Simulation summary

AlBNP (space group C2/m), at a pressure of 5 GPa
functional: r²SCAN+rVV10
distance from aluminum to the furthest atom in its first coordination sphere: 2.068 Å
ΔV/V_0: -4.243 %

Ga3Al5As8 (space group Cm), +0.75% uniaxial strain along [001]
functional: DFT-r2SCAN
distance from aluminum to the furthest atom in its first coordination sphere: 2.465 Å

magnesium aluminate (space group Cmcm), under biaxial strain of +2.4% in the (001) plane
functional: DFT-r2SCAN
distance from aluminum to the furthest atom in its first coordination sphere: 2.020 Å
perpendicular strain ε_⊥ along the (001) normal: -1.174 %

Y4Al5Zn intermetallic (space group Amm2), -0.5% strain applied along the [100] axis
functional: DFT-r2SCAN
distance from aluminum to the furthest atom in its first coordination sphere: 2.644 Å
mean transverse normal strain: 0.170 %

GaAlSe3 (space group Cmc21)
functional: r²SCAN+D3(BJ)
distance from aluminum to the furthest atom in its first coordination sphere: 2.635 Å

TiTaCo2Al4 intermetallic (space group Pmm2), under biaxial strain of +1.5% in the (010) plane
functional: DFT-r2SCAN
distance from aluminum to the furthest atom in its first coordination sphere: 3.010 Å
perpendicular strain ε_⊥ along the (010) normal: -1.174 %

Al4Se4TeS (space group Pmm2)
functional: DFT-r2SCAN
distance from aluminum to the furthest atom in its first coordination sphere: 2.556 Å

Ag5Al4 (space group Immm), +2.4% biaxial strain in the (010) plane
functional: DFT-r2SCAN
distance from aluminum to the furthest atom in its first coordination sphere: 3.007 Å
perpendicular strain ε_⊥ along the (010) normal: -2.916 %

indium gallium aluminum nitride In2GaAlN4 (space group Imm2), under biaxial strain of +1% in the (001) plane
functional: DFT-HSE06
distance from aluminum to the furthest atom in its first coordination sphere: 1.944 Å
perpendicular strain ε_⊥ along the (001) normal: -1.233 %

Al2In2Li4Se3S5 (space group P1), under biaxial strain of +0.5% in the (100) plane
functional: DFT-PBEsol
distance from aluminum to the furthest atom in its first coordination sphere: 2.401 Å
perpendicular strain ε_⊥ along the (100) normal: -0.319 %

lanthanum yttrium aluminum oxide La4Y3AlO12 (space group P-1), under biaxial strain of -1.2% in the (100) plane
functional: DFT-r2SCAN
distance from aluminum to the furthest atom in its first coordination sphere: 2.002 Å
perpendicular strain ε_⊥ along the (100) normal: 1.130 %

aluminum selenide Al2Se5 (space group C2/m), at a pressure of 1.5 GPa
functional: r²SCAN+D3(BJ)
distance from aluminum to the furthest atom in its first coordination sphere: 2.434 Å
ΔV/V_0: -5.790 %

ordered Ga0.875Al0.125N (space group Cm), at a pressure of 6 GPa
functional: DFT-r2SCAN
distance from aluminum to the furthest atom in its first coordination sphere: 1.889 Å
ΔV/V_0: -2.808 %

AlBN2 (space group Pmm2), at 4 GPa
functional: r²SCAN+rVV10
distance from aluminum to the furthest atom in its first coordination sphere: 1.805 Å
ΔV/V_0: -7.825 %

AlIn2Sb3 (space group Imm2), -2% uniaxial strain along [100]
functional: DFT-r2SCAN
distance from aluminum to the furthest atom in its first coordination sphere: 3.741 Å
mean transverse normal strain: 0.155 %

ordered Al0.75Ga0.25O (space group C2), under biaxial strain of +2% in the (001) plane
functional: DFT-HSE06
distance from aluminum to the furthest atom in its first coordination sphere: 2.037 Å
perpendicular strain ε_⊥ along the (001) normal: -0.224 %

NiPtCuAl3 intermetallic (space group Pmm2), at a pressure of 7.5 GPa
functional: DFT-r2SCAN
distance from aluminum to the furthest atom in its first coordination sphere: 2.908 Å
ΔV/V_0: -5.240 %

LaZn2GaAl intermetallic (space group Imm2), under biaxial strain of -0.5% in the (001) plane
functional: DFT-r2SCAN
distance from aluminum to the furthest atom in its first coordination sphere: 2.605 Å
perpendicular strain ε_⊥ along the (001) normal: 0.497 %

yttrium gallium aluminum silicide Y2GaAl4Si (space group Amm2), under biaxial strain of +0.75% in the (001) plane
functional: DFT-r2SCAN
distance from aluminum to the furthest atom in its first coordination sphere: 3.456 Å
perpendicular strain ε_⊥ along the (001) normal: -0.816 %

Pt2Al intermetallic (space group Pmma), under biaxial strain of -3% in the (100) plane
functional: DFT-r2SCAN
distance from aluminum to the furthest atom in its first coordination sphere: 3.055 Å
perpendicular strain ε_⊥ along the (100) normal: 3.342 %

TaRh3Co3Al intermetallic (space group Amm2)
functional: DFT-r2SCAN
distance from aluminum to the furthest atom in its first coordination sphere: 2.741 Å

Al6GaIn3As6Sb4 (space group C2), +1% strain applied along the [100] axis
functional: DFT-HSE06
distance from aluminum to the furthest atom in its first coordination sphere: 2.652 Å
mean transverse normal strain: -0.322 %

Al7InN2P6 (space group Pmm2), -1.2% strain applied along the [010] axis
functional: DFT-r2SCAN
distance from aluminum to the furthest atom in its first coordination sphere: 2.392 Å
mean transverse normal strain: 0.332 %

CoPtNi3Al3 intermetallic (space group Amm2), under biaxial strain of +1% in the (010) plane
functional: DFT-r2SCAN
distance from aluminum to the furthest atom in its first coordination sphere: 2.812 Å
perpendicular strain ε_⊥ along the (010) normal: -0.684 %

In5AlP5Sb (space group Pmm2), -1% uniaxial strain along [100]
functional: DFT-r2SCAN
distance from aluminum to the furthest atom in its first coordination sphere: 2.427 Å
mean transverse normal strain: 0.273 %

Mo2Co3Al intermetallic (space group Cmmm), at a pressure of 2 GPa
functional: DFT-r2SCAN
distance from aluminum to the furthest atom in its first coordination sphere: 2.694 Å
ΔV/V_0: -0.796 %

GaAl2PAs2 (space group Imm2)
functional: DFT-PBEsol
distance from aluminum to the furthest atom in its first coordination sphere: 2.459 Å

AlGaIn2Sb2As2 (space group Cm), -0.8% strain applied along the [001] axis
functional: DFT-r2SCAN
distance from aluminum to the furthest atom in its first coordination sphere: 2.730 Å
mean transverse normal strain: 0.202 %

indium aluminum gallium sulfide In2AlGaS4 (space group C2), at a pressure of 4 GPa
functional: DFT-PBEsol
distance from aluminum to the furthest atom in its first coordination sphere: 2.264 Å
ΔV/V_0: -12.86 %

copper mercury aluminum telluride CuHg2AlTe4 (space group Pmn21)
functional: DFT-r2SCAN
distance from aluminum to the furthest atom in its first coordination sphere: 2.650 Å

Ga2Al4P3As3 (space group Pm), -1% biaxial strain in the (001) plane
functional: DFT-r2SCAN
distance from aluminum to the furthest atom in its first coordination sphere: 2.453 Å
perpendicular strain ε_⊥ along the (001) normal: 0.469 %

Rh5Al3 intermetallic (space group Cmmm), under biaxial strain of -0.5% in the (001) plane
functional: DFT-r2SCAN
distance from aluminum to the furthest atom in its first coordination sphere: 3.189 Å
perpendicular strain ε_⊥ along the (001) normal: 0.438 %